| Compound | Space group | Case | Theory | Remark | Result |
|---|---|---|---|---|---|
| trigonal Cl$_6$Cs$_2$LiTi | P$\bar{3}$m1 | - | hybrid DFT (HSE06) | - | calculated band gap 2.60 eV |
| Ti2MoSe2Te4 | P3m1 | on the lattice of Ta2MoSe2Te4 | PBEsol+DMFT | - | largest lasting magnetic moment of any d shell in the paramagnetic regime 0.109 μ_B; max. d-shell μ$_{inst}$ 1.805 μ_B; m*/m$_{band}$ 1.139 |
| tetragonal IrTa$_2$W$_2$ | I4/mmm | - | PET-OMat-S (machine-learned potential) | - | lowest ω$_{opt}$(Γ) (< 0 if imaginary) 92.95 cm^-1 |
| tetragonal La$_2$N$_2$S$_2$Ti | I4/mmm | - | PET-OMAD-S (machine-learned potential) | - | heat of formation -1.74 eV atom⁻¹ |
| Zn6NSbBi2 | Fm-3m | - | hybrid DFT (HSE06) | doubtful | near-Fermi-level density of states (DOS, window half-width ≈ 0.2 eV) 0.291 states/eV per atom |
| orthorhombic Nb$_3$SSe | Cmcm | - | DFT (LDA) | doubtful | near-Fermi-level density of states (DOS, window half-width ≈ 0.2 eV) 0.493 states/eV per atom |
| rhombohedral B$_4$CCl$_6$O | R3m | sheared by +4.5% between the [0001] and [11$\bar{2}$0] axes | HSE06+D3 | - | calculated direct band gap 5.460 eV; total energy per atom referenced to zero strain 0.344 meV per atom; tangential stress 0.107 GPa |
| monoclinic Ba$_2$Fe$_2$N$_3$Na | C2/c | - | hybrid DFT (HSE06) | - | calculated band gap 1.82 eV |
| hexagonal As$_2$La$_2$Pt | P6$_3$/mmc | - | MS0 | doubtful: it includes the strain energy of another functional's geometry | heat of formation -1.50 eV atom⁻¹ |
| tetragonal Fe$_2$InSi | P4/mmm | AFM, alternating (110) planes | HISS | - | calculated band gap 0.00 eV |
| Na2TaBiO6 | R3 | - | DFT (PBEsol) | - | electron effective mass m* 0.50 m_e |
| HfGeO4 | I-4m2 | on the lattice of TiGeO4 | DFT (PBEsol) | - | calculated direct band gap 4.458 eV |